C DB (three Si back bonds) with the DB atom replaced by As near the interface of SiO₂ on the (0001) and (000-1) faces of 4H-SiC, d = 0.9 Å into 4H-SiC, interface 2: SiO₂/C-face 4H-SiC(0001̄)
functional: r2SCAN
remark: one site in one model; shallow levels aren't counted
energetically favored charge state across the whole 4H-SiC bandgap: 0.00 e